First-principles data

With one-shot HSE06 on r2SCAN+rVV10 orbitals and geometries, we obtain for a substrate-free ZrO2 film 7 cation layers thick, cut parallel to the (210) plane of the antipolar Pbca crystal (10.1 x 5.3 x 5.1 Å reference cell for hkl, uncovered surfaces) (remark: not checked against measurements; the k-mesh can miss a band edge) a surface ionization potential on the side where the vacuum level lies higher of 6.34 eV, a lower of the two faces' vacuum levels minus the valence band edge energy of 6.21 eV, an EA (higher-vacuum-level surface) of 1.55 eV, an electron affinity (EA) on the lower-vacuum-level side of 1.43 eV and a calculated Eg (counting any surface states) of 4.79 eV.